Calculated properties

When Pd6GeSi2 [P-62m] is calculated with r2SCAN, the principal component of the electric field gradient at the germanium site is 0.57 ×10²¹ V/m², the EFG asymmetry parameter η at the Ge site is 0.00, the magnitude of e²qQ/h at the Ge site is 2.71 MHz, the highest Ge NQR frequency is 0.452 MHz, the principal component of the electric field gradient at the silicon site is 3.35 ×10²¹ V/m² and the EFG asymmetry parameter η at the Si site is 0.00.
When IrOsGd2P2O2 [P-4m2] is calculated with r2SCAN, the electron occupation of the 5d subshell per iridium atom is 7.8, the occupied Ir 5d band centre relative to EF is -4.10 eV, the electron occupation of the 3p subshell per phosphorus atom is 3.4, the occupied P 3p band centre relative to EF is -5.23 eV, the electron occupation of the 2p subshell per oxygen atom is 4.8 and the occupied O 2p band centre relative to EF is -4.64 eV.
We ran r2SCAN on Pt8La3Sr [R3m] and found that its 400–700 nm absorption cross section per volume of a sphere in water in the small-particle limit is 14 μm²/μm³ and its 700–1350 nm absorption cross section per volume of a sphere in water in the small-particle limit is 4.4 μm²/μm³.
We ran r2SCAN on Ba3Pd8Pt [R-3m] and found that its CIE L* is 77, its a* coordinate in CIELAB color space is -1, its CIELAB b* is 1 and its chroma in the CIE L*a*b* colour space is 1.
When Ru3FeLa4As4O4 [P-4m2] is calculated with r2SCAN, the magnetic moment per atom is 0.00 Bohr magnetons per atom.
We ran r2SCAN on In8RhCa2 [P4/mmm] and found that its principal component of the electric field gradient at the calcium site is 0.15 ×10²¹ V/m², its EFG asymmetry parameter η at the Ca site is 0.00, its magnitude of e²qQ/h at the Ca site is 0.151 MHz, its highest Ca NQR frequency is 0.032 MHz, its principal component of the electric field gradient at the rhodium site is -0.70 ×10²¹ V/m² and its EFG asymmetry parameter η at the Rh site is 0.00.
We ran r2SCAN+U on PtFeBa2O6 [R-3m] and found that its N(EF) including spin-orbit coupling is 0.49 per eV per atom.
We ran r2SCAN on Nb3VRu [C2/m] and found that its cell volume per atom is 16.1 Å³/atom.
When Ga4RuCo2 [I4/mmm] is calculated with r2SCAN, the Co 3d contribution to N(EF) in states per eV per Co atom is 0.39, the Ru 4d contribution to N(EF) in states per eV per Ru atom is 0.32, the Ga 4s contribution to N(EF) in states per eV per Ga atom is 0.006 and the Ga 4p contribution to N(EF) in states per eV per Ga atom is 0.13.
When GdTl9Te6 [I4/m] is calculated with r2SCAN+rVV10, the magnetic moment per atom is 0.44 Bohr magnetons per atom.
When CuBa2 [I4/mmm] is calculated with r2SCAN+rVV10, the average Bader charge of Ba is 0.70 e and the average Bader charge of Cu is -1.41 e.
We ran r2SCAN+U+rVV10 on MnPbK2Cl6 [C2/m] and found that its energy separation to the next valence band of the same spin is 0.18 eV.